Simulation summary

an O vacancy near the interface of amorphous Al2O3 on amorphous InGaZnO4, 0.7 Å into the amorphous InGaZnO4 from interface 2 by DFT-r2SCAN (remark: one site in one model; one charge is only metastable; a lower structure may be missing; the same calculation in HSE06 missed its lab check) => (+2/+1) charge transition level above the VBM of amorphous InGaZnO4 3.18 eV
an O vacancy with 2 N in place of 2 O beside it near the interface of amorphous SiO2 on amorphous InGaZnO4 (model 2), 0.5 Å into the amorphous InGaZnO4 from interface 2 by HISS (remark: one site in one model; the defect moves or rebonds away from this site; includes a wider rearrangement of the stack; an unsure charge correction; the same calculation in HSE06 missed its lab check) => (+4/+2) charge transition level above the VBM of amorphous InGaZnO4 2.26 eV, (+2/0) charge transition level above the VBM of amorphous InGaZnO4 2.49 eV
oxygen vacancy near the a-HfO2/a-InGaZnO4 interface, 4.1 Å deep in the a-InGaZnO4 layer measured from interface 2, bonded to 1 Ga and 3 In by DFT-r2SCAN (remark: one site in one model; one charge is only metastable; the glass itself may hold the carrier; the defect moves or rebonds away from this site; a nearby site is lower; a lower state of another sort isn't counted; a lower structure may be missing; the same calculation in HSE06 missed its lab check) => (+2/+1) charge transition level above the VBM of amorphous InGaZnO4 1.68 eV, (+2/0) charge transition level above the VBM of amorphous InGaZnO4 1.67 eV